Calculated properties

When the 6-cation-layer rutile (P42/mnm) TiO2(110) slab in vacuum (p(2×1), clean surfaces, 2 Gd on Ti sites plus 1 O vacancy per 38 Å², dopants one cation layer below the surface) is calculated with r2SCAN+rVV10 (remark: not checked against measurements), the mean bond-vector displacement upon doping in cation plane 1 from the face nearest the dopants is 0.18 Å, the mean bond-vector displacement upon doping in cation plane 2 from the face nearest the dopants is 1.08 Å, the mean bond-vector displacement upon doping in cation plane 3 from the face nearest the dopants is 0.24 Å, the mean bond-vector displacement upon doping in cation plane 4 from the face nearest the dopants is 0.08 Å, the mean bond-vector displacement upon doping in cation plane 5 from the face nearest the dopants is 0.02 Å and the mean bond-vector displacement upon doping in cation plane 6 from the face nearest the dopants is 0.01 Å.
When an unsupported (-111) nanosheet comprising 6 cationic layers of m-Hf0.5Zr0.5O2 (P21/c) (Hf and Zr in alternate planes, bare, doped with 1 Ge for Hf per 44 Å² cell, dopants in the second cation layer) is calculated with r2SCAN+rVV10 (remark: not checked against measurements), the mean bond-vector displacement upon doping in cation plane 1 from the face nearest the dopants is 0.12 Å, the mean bond-vector displacement upon doping in cation plane 2 from the face nearest the dopants is 0.23 Å, the mean bond-vector displacement upon doping in cation plane 3 from the face nearest the dopants is 0.11 Å, the mean bond-vector displacement upon doping in cation plane 4 from the face nearest the dopants is 0.05 Å, the mean bond-vector displacement upon doping in cation plane 5 from the face nearest the dopants is 0.02 Å and the mean bond-vector displacement upon doping in cation plane 6 from the face nearest the dopants is 0.01 Å.
We ran r2SCAN+rVV10 on a free-standing (001) film of 6 cation layers cut from monoclinic (P21/c) Hf0.5Zr0.5O2 (Hf and Zr in alternate planes, 2×1 cell, bare, doped with 1 N for O and 1 F for O per 53 Å² cell, dopants in the middle layers) (remark: not checked against measurements) and found that its mean bond-vector displacement upon doping in cation plane 1, counted from the undoped film's higher-vacuum-level face is 0.01 Å, its mean bond-vector displacement upon doping in cation plane 2, counted from the undoped film's higher-vacuum-level face is 0.02 Å, its mean bond-vector displacement upon doping in cation plane 3, counted from the undoped film's higher-vacuum-level face is 0.04 Å, its mean bond-vector displacement upon doping in cation plane 4, counted from the undoped film's higher-vacuum-level face is 0.13 Å, its mean bond-vector displacement upon doping in cation plane 5, counted from the undoped film's higher-vacuum-level face is 0.06 Å and its mean bond-vector displacement upon doping in cation plane 6, counted from the undoped film's higher-vacuum-level face is 0.03 Å.